{"compound": "Cs2SiH6", "space_group": "Fm-3m", "system": "(110) facet, 5.9 Å thin film", "method": "DFT (PBEsol)", "E_surf [J/m²]": 0.18}
{"compound": "FeAl3", "space_group": "P42/mnm", "system": "(001) surface, 15.7 Å film", "method": "DFT (PBEsol)", "E_surf [J/m²]": 2.32}
{"compound": "TiMo11", "space_group": "Cmmm", "system": "(010) facet, 13.2 Å thin film", "method": "MACE-MPA-0 (machine-learned potential)", "E_surf [J/m²]": 2.84}
{"compound": "SrRhO6At", "space_group": "P312", "system": "(11-20) facet, 5.4 Å thin film", "method": "PET-MAD-S 1.6 (machine-learned potential)", "E_surf [J/m²]": 0.77}
{"compound": "CaAu4Ag2", "space_group": "I4/mmm", "system": "(101) facet, 8.5 Å thin film", "method": "DFT (PBEsol)", "E_surf [J/m²]": 1.05}
{"compound": "MnHgSe2", "space_group": "R-3m", "system": "(11-20) facet, 8.4 Å thin film", "method": "HSE06 hybrid DFT", "remark": "doubtful: it includes the strain energy of another functional's geometry", "E_surf [J/m²]": 0.39}
{"compound": "Pb2HfRuO6", "space_group": "I4/m", "system": "(100) surface, 11.3 Å film", "method": "TM", "remark": "doubtful: it includes the strain energy of another functional's geometry", "E_surf [J/m²]": 1.37}
{"compound": "Au2AgInSb", "space_group": "P3m1", "system": "(11-20) facet, 8.6 Å thin film", "method": "DFT (PBEsol)", "E_surf [J/m²]": 0.58}
{"compound": "Rb2H2Te", "space_group": "C2/c", "system": "(010) surface, 8.9 Å film", "method": "SCAN+rVV10", "remark": "doubtful: it includes the strain energy of another functional's geometry", "E_surf [J/m²]": 0.25}
{"compound": "Ta4Nb5", "space_group": "I4/mmm", "system": "(100) facet, 4.9 Å thin film", "method": "HSE06 hybrid DFT", "remark": "doubtful: it includes the strain energy of another functional's geometry", "E_surf [J/m²]": 2.48}
{"compound": "TiPt2Al", "space_group": "P4/mmm", "system": "(110) facet, 6.0 Å thin film", "method": "DFT (PBEsol)", "E_surf [J/m²]": 2.00}
{"compound": "Na2UO4", "space_group": "Pbam", "system": "(100) surface, 8.5 Å film", "method": "r2SCAN meta-GGA", "E_surf [J/m²]": 0.59}
{"compound": "InRhO3 perovskite", "system": "(001) facet, 7.9 Å thin film", "method": "SevenNet-l3i5+D3(BJ) (machine-learned potential)", "E_surf [J/m²]": 1.45}
{"compound": "Au2Al", "space_group": "Cmc21", "system": "(010) facet, 8.8 Å thin film", "method": "DFT (PBEsol)", "E_surf [J/m²]": 1.26}
{"compound": "double perovskite La2ZnTiO6", "system": "(010) facet, 8.4 Å thin film", "method": "MACE-MPA-0 (machine-learned potential)", "E_surf [J/m²]": 0.90}
{"compound": "Ag3AsS4", "space_group": "I-42m", "system": "(100) facet, 14.1 Å thin film", "method": "DFT (PBEsol)", "E_surf [J/m²]": 0.36}
{"compound": "BaMgY2O5", "space_group": "Immm", "system": "(100) facet, 7.5 Å thin film", "method": "HSE06 hybrid DFT", "E_surf [J/m²]": 1.19}
{"compound": "ScFe6Ge6", "space_group": "P6/mmm", "system": "(10-11) facet, 7.5 Å thin film", "method": "MACE-MPA-0 (machine-learned potential)", "remark": "not the ground state", "E_surf [J/m²]": 1.43}
{"compound": "Sc4InGaN2", "space_group": "P-6m2", "system": "(11-20) surface, 8.0 Å film", "method": "DFT-LDA", "remark": "doubtful: it includes the strain energy of another functional's geometry", "E_surf [J/m²]": 1.66}
{"compound": "Y3RhPd2InSn2", "space_group": "Amm2", "system": "(110) facet, 3.6 Å thin film", "method": "HSE06 hybrid DFT", "remark": "doubtful: it includes the strain energy of another functional's geometry", "E_surf [J/m²]": 1.26}
{"compound": "SrCaGe", "space_group": "P-62m", "system": "(10-10) facet, 20.8 Å thin film", "method": "MS0", "remark": "doubtful: it includes the strain energy of another functional's geometry", "E_surf [J/m²]": 0.68}
{"compound": "Y4PdCu2Zn", "space_group": "R-3m", "system": "(11-20) facet, 4.9 Å thin film", "method": "HSE06 hybrid DFT", "remark": "doubtful: it includes the strain energy of another functional's geometry", "E_surf [J/m²]": 1.09}
{"compound": "ScAgSnS3", "space_group": "Cmcm", "system": "(010) surface, 6.8 Å film", "method": "GAM", "remark": "doubtful: it includes the strain energy of another functional's geometry", "E_surf [J/m²]": 0.02}
{"compound": "Ti5ZnSb2", "space_group": "I4/mcm", "system": "(101) facet, 11.4 Å thin film", "method": "DFT-LDA", "remark": "doubtful: it includes the strain energy of another functional's geometry", "E_surf [J/m²]": 1.95}
{"compound": "Ba2Bi", "space_group": "I4/mmm", "system": "(100) facet, 5.2 Å thin film", "method": "WC", "remark": "doubtful: it includes the strain energy of another functional's geometry", "E_surf [J/m²]": 0.55}
{"compound": "PdNiIn3", "space_group": "P-3m1", "system": "(11-20) facet, 4.4 Å thin film", "method": "MACE-MPA-0 (machine-learned potential)", "E_surf [J/m²]": 0.75}
{"compound": "Y3Rh2NiIn3", "space_group": "P-62m", "system": "(10-10) facet, 6.4 Å thin film", "method": "PET-OMat-S (machine-learned potential)", "E_surf [J/m²]": 1.19}
{"compound": "SrCaPtAl", "space_group": "R3m", "system": "(11-20) facet, 8.6 Å thin film", "method": "HSE06 hybrid DFT", "remark": "doubtful: it includes the strain energy of another functional's geometry", "E_surf [J/m²]": 0.71}
{"compound": "La4As2TeS", "space_group": "Imma", "system": "(110) facet, 6.1 Å thin film", "method": "HSE06 hybrid DFT", "remark": "doubtful: it includes the strain energy of another functional's geometry", "E_surf [J/m²]": 0.55}
{"compound": "MoPAs", "space_group": "Cmc21", "system": "(010) facet, 11.5 Å thin film", "method": "r2SCAN meta-GGA", "E_surf [J/m²]": 1.07}
{"compound": "Cr3N2", "space_group": "R-3c", "system": "(0001) facet, 9.4 Å thin film", "method": "DFT (PBEsol)", "E_surf [J/m²]": 2.35}
{"compound": "Au2Ag6Sb", "space_group": "Immm", "system": "(010) facet, 13.0 Å thin film", "method": "DFT (PBEsol)", "E_surf [J/m²]": 1.03}